1. Ra2V3HP6O22 in P-1: r²SCAN+U volume per atom 13.1 Å3/atom
2. TiW5 in Cmmm, no. 65: DFT (r2SCAN) volume per atom 15.8 Å3/atom
3. CoMnPa2O8 in I-4, no. 82: r²SCAN+U volume per atom 12.2 Å3/atom
4. Tl2PbFeBr6 in P-1, no. 2: r²SCAN+U+rVV10 volume per atom 32.1 Å3/atom
5. Y4ZrSb5 in I4/m, no. 87: r²SCAN+rVV10 volume per atom 28.3 Å3/atom
6. BaMgZn2F8 in P-1, no. 2: DFT (r2SCAN) volume per atom 14.1 Å3/atom
7. Nb3Mn3C in I41md, no. 109: DFT (r2SCAN) volume per atom 14.3 Å3/atom
8. Li2NpO3 in Cmmm: r²SCAN+U volume per atom 12.6 Å3/atom
9. LiAgHg2Br6 in R-3, no. 148: r²SCAN+rVV10 volume per atom 27.4 Å3/atom
10. Co2RhIr in P4mm, no. 99: DFT (r2SCAN) volume per atom 12.6 Å3/atom
11. Rb2NaI3 in Immm, no. 71: r²SCAN+rVV10 volume per atom 43.3 Å3/atom
12. Y2PCl2 in P-3m1, no. 164: r²SCAN+rVV10 volume per atom 24.7 Å3/atom
13. Cs6BaI8 in R-3, no. 148: r²SCAN+rVV10 volume per atom 53.6 Å3/atom
14. Na3CuBr4 in I-42m, no. 121: r²SCAN+rVV10 volume per atom 30.6 Å3/atom
15. BaSnF4 in Amm2, no. 38: DFT (r2SCAN) volume per atom 19.1 Å3/atom
16. Li2MgGeS4 in Pmn21, no. 31: DFT (r2SCAN) volume per atom 20.8 Å3/atom
17. Ho2NiSn6 in Cmmm, no. 65: DFT (r2SCAN) volume per atom 23.9 Å3/atom
18. Nd4NI3Cl2 in C2/m, no. 12: r²SCAN+rVV10 volume per atom 30.2 Å3/atom
19. Ac2GaAlO6 in Fm-3m, no. 225: DFT (r2SCAN) volume per atom 11.9 Å3/atom
20. PuTeO5 in Pbcm: r²SCAN+rVV10 volume per atom 14.9 Å3/atom
21. TiNb4Zn in P4/mmm: DFT (r2SCAN) volume per atom 17.2 Å3/atom
22. Mg3BiSb in P3m1, no. 156: r²SCAN+rVV10 volume per atom 26.7 Å3/atom
23. MnIrSe4 in P2/m, no. 10: r²SCAN+rVV10 volume per atom 20.2 Å3/atom
24. C15H13N3O3 in P-1: r²SCAN+rVV10 volume per atom 9.7 Å3/atom